[HSE06 on r2SCAN geometries] carborundum (space group F-43m, cubic), Ta_Si at the Si core of the 90° Shockley partial dislocation, Burgers vector 1/6⟨112⟩, line along ⟨110⟩, glide plane (111), core structure: glide set, with the double-period reconstruction, one defect per 12.3 Å of line (remark: the same calculation in r2SCAN missed its lab check in Si): binding energy to the dislocation in charge state +1 (positive = attractive) = 0.88 eV
[rev-vdW-DF2] the reaction H2* → 2 H* on Ru(0001) precovered with 6.9 CH3 per nm², 1.02 nm² cell (remark: not checked against measurements): ΔEr (each adsorbed species calculated separately) = -0.35 eV
[DFT-PBEsol] rs-AlN with 8.33 cation% Sb, σ = 0, single SQS configuration, Al44Sb4N48 (remark: the same calculation in r2SCAN+rVV10 missed its lab check): E − Ewz = 331.8 meV per formula unit
[HSE06 on r2SCAN geometries] amorphous GaZnO_x (Ga/Zn = 5/1), O atom (of a hydroxyl; neighbours Ga at 1.91 Å (which has 5 O), Zn at 1.91 Å (4 O); H at 0.977 Å; 0.98 Å from the defect) at interstitial H (charge -1; as a hydroxyl; nearest metals Ga at 2.3 Å, Zn at 2.4 Å, Ga at 2.6 Å, Ga at 3.1 Å and Zn at 3.2 Å) (remark: such values missed their lab check; a learned potential made the glass; metals trap two of the electrons): nuclear quadrupole coupling constant C_Q of ¹⁷O = 8.10 MHz, electric field gradient asymmetry parameter = 0.33
[r2SCAN molecular dynamics] Si(100)-(2×1) with Br-saturated dimers (1 Br on each dimer Si), one impact of a neutral 25 eV Ne atom, θ = 0°, impact point 0.1 Å from the uppermost Si atom, impact parameter 0.77 Å to an Br at +2.1 Å and 0.10 Å to an Si at 0 Å relative to the top, Ts = 0 K (remark: not checked against measurements; one trajectory, not a mean): KE of reflected Ne = 9.25 eV, fraction of incident energy retained by the reflected Ne = 37.0 %, exit angle of the scattered Ne from the surface normal = 37 degrees, angle through which the reflected Ne projectile is deflected from its original direction = 143 degrees
[hybrid DFT (HSE06)] θ-Al2O3 (space group C2/m), F on O's site next to interstitial H, charge -1, spin 1/2, on the O site with 3 Al at a mean 1.83 Å, about C1 symmetry, nucleus: O with 3 Al at 1.78 to 1.85 Å, 3.37 Å from the atom with the most spin (remark: this charge is never the stable one): a_iso(¹⁷O) = -79.1 MHz, ¹⁷O anisotropic hfi parameter (A∥ − a)/2 = -5.04 MHz, oxygen-17 quadrupole coupling constant (QCC) = 3.08 MHz, asymmetry parameter η = 0.12, Voronoi atomic spin population ρ = 0.056 electrons, Ns↑ − Ns↓ in the atom's PAW sphere = 0.008 electrons
[hybrid DFT (HSE06)] indium gallium zinc oxide (space group P2/m, monoclinic), vacancy–hydrogen defect pair (Va_In–H_i), cation-ordered model, 6-fold O-coordinated In site, mean neighbour distance 2.19 Å, spin moment 1 μB at charge -1 and 0 μB at charge -2 (remark: such values missed their lab check): effective harmonic phonon energy of the q = -1 potential energy curve in the -1/-2 configuration coordinate diagram = 27 meV, energy released on relaxing charge state -2 from the equilibrium geometry of charge state -1 to its own = 1.21 eV, Huang–Rhys factor S for relaxation in charge state -2 from the geometry of charge state -1 = 33, effective harmonic phonon energy of the q = -2 potential energy curve in the -1/-2 configuration coordinate diagram = 32 meV
[RPBE//r2SCAN+rVV10] Ge(110) surface with all other surface sites capped by H, reaction I* + H* → HI(g) (recombinative desorption) at two top atoms that face each other across a trough (Ge-I and Ge-H), lateral cell area of 1.36 nm² (remark: r2SCAN+rVV10 missed its lab check on barriers; no saddle was found): activation energy = 1.92 eV
[DFT (r2SCAN)] monoclinic hafnium dioxide (space group P21/c, monoclinic), indium–niobium defect pair (InHf–NbHf), global-minimum configuration found for each charge state (remark: not checked against measurements): relaxation volume of the defect with charge 0 = 0.1 Å³, formation energy sensitivity to equibiaxial tensile strain in the (001) plane for the defect with charge 0, ∂E_form/∂ε = 29 meV/%, dE_f/dε (uniaxial stress ∥ [100], tensile ε > 0, q = 0) = 6 meV/%
[PBEsol ΔSCF on r2SCAN+rVV10 geometries] OH-terminated α-cristobalite SiO2(101) bearing 4.9 single Si–OH groups per square nanometer, C atom (in C2H3Cl2HfO2; bonded to 2 O and C) of the adsorbed product of the step O-HfCl3* + AcOH → O-HfCl2(OAc)* + HCl (earlier: HfCl4 binds at O-H and loses Cl as HCl), coverage 0.61 × 10¹⁴ cm⁻² (remark: not checked against measurements; the product may have lower forms; less sure, as electrons probably drifted into a level that the hole pulls down): C 1s CLS vs. the C site with 2 O and one C as bonded neighbors in gas-phase AcOH = -0.36 eV
[DFT (r2SCAN)] O vacancy close to the SiO2/Al0.25Ga0.75N interface for the two polar orientations of Al0.25Ga0.75N, 1.1 Å into the amorphous SiO2 from interface 2, the N face, (000-1), of Al0.25Ga0.75N against SiO2, total charge 0, reaction: Si-Si + H2O → Si-OH + H-Si (remark: one path at one site in one model; the bonds that change differ from those named; an end point may not be fully relaxed; the path dips below its end; not checked against measurements): final-state energy on the reaction path, measured from the unreacted neutral site and isolated H2O = -0.28 eV
[detailed balance with unit sticking on r2SCAN+rVV10//rev-vdW-DF2] SiH3N(CH3)2 adsorbed on the (010) surface of ScSi with mixed Sc/Si termination (lattice parameters c < a < b) (remark: the same calculation in rev-vdW-DF2 missed its lab check on binding energies; some starts fell apart, so it may be short-lived): log10 of the desorption rate constant in s⁻¹ at 200 °C = -0.7, log10 of the desorption rate constant in s⁻¹ at 300 °C = 2.6, log10 of the desorption rate constant in s⁻¹ at 400 °C = 5.0